| formula | case | functional | remark | contrib. of named motion to band [%] |
|---|---|---|---|---|
| α-cristobalite SiO2(101) with 4.9 single silanols per nm² | band of the bend of OH bonded to Si (mixed with the Si-O stretch of OH bonded to Si; motion of the slab's own bonds; 3 modes per cell) at the reacting site after the step O-SiMe3* + AlMe3 → O-AlMe2* + SiMe4 (earlier: SiMe3(NMe2) binds at O-H and loses NMe2 as HNMe2), 1.6 nm² cell | r²SCAN+rVV10 | the product may have lower forms | 51 |
| hydroxyl-terminated monoclinic HfO$_2$($\bar{1}$11) with 2.3 terminal and 2.3 bridged OH per nm² | band of the Hf-O stretch of OH bonded to two Hf (mixed with the antisymmetric W-F stretch of F bonded to Hf and W; antisymmetric Hf-O stretch of O bonded to three Hf and W; the lower in wavenumber of 2 such; one mode per cell) at the reacting site after the step O-H* + WF6 → O-WF5* + HF, computational cell 1.3 nm² in area | r²SCAN+rVV10 | other bonds also changed, which the equation doesn't show; the product may have lower forms; less sure, as it couples to atoms that were held | 45 |